Computed values

Calculations on La(OH)S (P21/m) with r2SCAN + spin-orbit coupling yield a spin-splitting energy ΔE (VB) of 0.00 meV, a spin-splitting coefficient αVB of 0.00 eV Å, a spin-splitting energy ΔE (CB) of 0.00 meV and a spin-splitting parameter α of the conduction band of 0.00 eV Å.
With r2SCAN + spin-orbit coupling, we obtain for B2 La3 N5 (P2₁/c) a spin-splitting energy ΔE (VB) of 0.00 meV, a spin-splitting coefficient αVB of 0.00 eV Å, a spin-splitting energy ΔE (CB) of 0.00 meV and a spin-splitting parameter α of the conduction band of 0.00 eV Å.